DFT results

Within LC-ωPBE-D3(BJ)/SMD//B3LYP-D4, the breaking of the silicon–silicon bond in Si(OH)3-SiH3 (a molecular model of silicon) by the F⁻ anion with the NH4⁺ cation in water (3 additional explicit water molecules, 1 M preassociated etchant, associative pathway) (remark: this method missed its lab check; the change with temperature is unreliable) is found to have a log10 of the Eyring rate constant per bond (s⁻¹) at 80 °C and 1 M preassociated etchant of 0.3.

Within LC-ωPBE-D3(BJ)/SMD//B3LYP-D4, the aqueous reaction between HF and Si(OH)3-CH2SiH3 (a cluster analogue of SiC or SiCO) that breaks the Si–C linkage (reactants plus 2 explicit H2O, etchant conc. 1 M, dissociative mechanism) (remark: this method missed its lab check; the change with temperature is unreliable) is found to have a base-10 logarithm of the per-bond Eyring rate in s⁻¹ at 80 °C and an etchant concentration of 1 mol L⁻¹ of -12.3.